Calculated properties

Crystal; Case; Functional; Remark; Result
amorphous HfO2 with 6.7 OH per nm²; "reaction [C2H5O]* + Hf(NEtMe)4 → NEtMe* + [C2H5O]Hf(NEtMe)3 (Hf(NEtMe)4 = tetrakis(ethylmethylamido)hafnium) at a full inhibitor layer of ethanol (bound by EtOH + OH* → C2H5O* + H2O; 5.9 per nm²), less one molecule per cell,, 1.19 nm² cell"; r2SCAN+rVV10; "not checked against measurements; from a constrained structure, not a true saddle; one patch of a glass that a learned potential made"; apparent barrier (transition state vs. separated reactants) 1.04 eV
bare TiN(100) slab; "reaction Cu(dmap)2 → Cu(dmap)* + dmap* (Cu(dmap)2 = bis(1-dimethylamino-2-propoxo)copper) at a full inhibitor layer of aniline (bound by aniline → C6H6N* + ½ H2; 4.5 per nm²), 1.78 nm² of surface per supercell"; r2SCAN+rVV10; "not checked against measurements; a surface atom is drawn up, over an unknown barrier; from a constrained structure, not a true saddle; its electronic state is in doubt"; surface reaction barrier starting from the adsorbed state 4.65 eV